DFT results

[r2SCAN+rVV10] methylated amorphous SiO2 with 2.8 Si-CH3/nm² and 1.4 OH/nm² (model of SiOCH), full inhibitor layer of phenol (bound by phenol → C6H5O* + H*, opening a bond of the surface), supercell area 1.45 nm², surface density 3.4 molecules per nm² (remark: one patch of a glass that a learned potential made; the slab may have a lower form; this layer may not form): E_HOMO − E_vac of the slab = -5.81 eV, E_LUMO of the slab relative to E_vac = -1.61 eV
[r2SCAN+rVV10] slab of Si(111) whose top-layer atoms are each capped with one H, etch step (*Si)GeH2F → *SiF + GeH2(g) (GeH2 leaving), 1.15 nm² supercell (remark: its k-points omit Γ, so the gap may be too wide): highest occupied orbital energy of the initial slab on the absolute vacuum scale = -5.24 eV, pre-reaction lowest unoccupied energy level of the slab with respect to vacuum = -3.81 eV, E_HOMO − E_vac of the slab (after the step, any gaseous product desorbed) = -5.25 eV, bottom of the slab's unoccupied states relative to vacuum at the end of the step, with any evolved gas removed = -3.83 eV
[r2SCAN+rVV10] amorphous Si3N4 with 4.3 NH2 and 4.3 NH per nm², etch step (*N)SiF3 + HF(g) + HF(g) → *NH + HF(g) + SiF4(g) (HF breaking the last Si-N back bond, with a second HF as the proton's relay; once the site has reacted with 2 HF; the site also has a dative bond to *NH2), at the Si that starts bonded to F at 1.61, F at 1.61, F at 1.63, N at 1.73 and N at 2.15 Å, whose 1.73 Å bond breaks, 1.16 nm² cell (remark: one patch of a glass that a learned potential made; one site of one small amorphous model; the surface is metastable, as it has a lower form): highest occupied orbital energy of the initial slab on the absolute vacuum scale = -4.94 eV, pre-reaction lowest unoccupied energy level of the slab with respect to vacuum = -0.98 eV
[r2SCAN+rVV10] aminated m-HfO2(001) (initially 3.8 μ-NH2 nm⁻² and 3.8 μ-OH nm⁻²) at an adsorbed HCl coverage of 1.9 nm⁻², surface unit cell of 1.05 nm² (remark: a rebuilt layer, which a real surface needn't reach; the starting surface has a lower form): HOMO level of the slab relative to vacuum = -5.30 eV, conduction band edge position of the slab vs. vacuum = -1.14 eV